Simulation summary

formula & symmetry & theory & bare conduction-electron plasma energy E$_{p}$ [eV] & lowest principal unscreened plasma frequency [eV] & lowest plasmon energy ħω_pl [eV] & α$_{s}$ (opaque sample) [%] & T$_{vis}$ of a 10 nm film [%] & hyperbolic spectral bandwidth Δ(ħω) [eV] \\
\hline
V3Mn2Al & P4mm & r2SCAN & 3.29 & 1.80 & 16.70 & 44 & 19 & 0.00 \\